DFT results

| Crystal | System | Method | Remark | Average energy of the majority-spin Re d-derived valence-band level, referenced to the valence band maximum [eV] | Bottom of the majority-spin Re d level in the valence band (above the valence band edge) [eV] | Upper edge of the Re d states within the valence band in the majority-spin channel, referred to the VBM [eV] | Filling of the valence-band majority-spin Re d level [%] | Share on Re of the majority-spin Re d level in the valence band [%] |
|---|---|---|---|---|---|---|---|---|
| P3̅m1 HfS2 with Re at 3.1×10²⁰ cm⁻³ on 2.08% of Hf sites | bulk layered structure, periodically repeated neutral impurities, r2SCAN+rVV10 lattice of the pure host, spin-orbit coupling not included | LAK on r2SCAN+rVV10 geometries | not checked against measurements | -0.21 | -0.33 | -0.11 | 100 | 38 |